## β-gallium oxide, As_Ga center, at the Ga site with 4 O neighbors (average distance 1.84 Å), spin moment 0 μB in the +2 charge state and 1 μB in the +1 charge state
DD-r2SCAN results
remark: one charge is never the lowest (negative U); such values missed their lab check
E_rel (q = +2, from the q = +1 geometry): 2.37 eV
dimensionless Huang–Rhys coupling constant S for the defect relaxing in charge state +2 from its charge +1 geometry: 49
effective phonon energy at charge +2, +2/+1 configuration coordinate: 46 meV
effective phonon energy at charge +1, +2/+1 configuration coordinate: 45 meV

## 3C-gallium phosphide, H_i center, total magnetization (μB): 0 for q = +1, 1 for q = 0, metastable minimum for q = 0
DD-r2SCAN results
remark: one charge is never the lowest (negative U); such values missed their lab check
E_rel (q = +1, from the q = 0 geometry): 0.38 eV
dimensionless Huang–Rhys coupling constant S for the defect relaxing in charge state +1 from its charge 0 geometry: 14
effective phonon energy at charge +1, +1/0 configuration coordinate: 26 meV
E_rel (q = 0, from the q = +1 geometry): 0.21 eV
dimensionless Huang–Rhys coupling constant S for the defect relaxing in charge state 0 from its charge +1 geometry: 9.6
effective phonon energy at charge 0, +1/0 configuration coordinate: 20 meV